Computed values

1. initially bare α-MoO3(010), after replacing 0.8 O per nm² by S, simulation cell with a 1.29 nm² cross-section parallel to the surface: r2SCAN+rVV10 (remark: the slab may be too thin) highest occupied level of the slab's upper half (relative to vacuum) -8.29 eV, lowest unoccupied level of the slab's upper half (relative to vacuum) -6.36 eV
2. GaN(101̄0) with one OH on each top Ga and one H on each top N, simulation cell with a 0.99 nm² cross-section parallel to the surface: r2SCAN+rVV10 highest occupied level of the slab's upper half (relative to vacuum) -6.52 eV, lowest unoccupied level of the slab's upper half (relative to vacuum) -3.60 eV
3. initially clean m-WO₃(001) after O → 2 Cl exchange at 0.9 O sites per nm², simulation cell with a 1.08 nm² cross-section parallel to the surface: HSE06//r2SCAN+rVV10 highest occupied level of the slab's upper half (relative to vacuum) -8.55 eV, lowest unoccupied level of the slab's upper half (relative to vacuum) -6.59 eV
4. (0001) face of hexagonal La₂O₃, initially bare, after each of 5.8 O per nm² is replaced by 2 Cl, simulation cell with a 1.20 nm² cross-section parallel to the surface: r2SCAN+rVV10 (remark: a rebuilt layer, which a real surface needn't reach) highest occupied level of the slab's upper half (relative to vacuum) -7.10 eV, lowest unoccupied level of the slab's upper half (relative to vacuum) -2.62 eV
5. diamond(100)-(2×1), with one H on each dimer atom, after adsorbing 2.0 O per nm², simulation cell with a 1.01 nm² cross-section parallel to the surface: HSE06//r2SCAN+rVV10 (remark: a rebuilt layer, which a real surface needn't reach; r2SCAN+rVV10 missed its lab check on level shifts) highest occupied level of the slab's upper half (relative to vacuum) -5.21 eV, lowest unoccupied level of the slab's upper half (relative to vacuum) -0.59 eV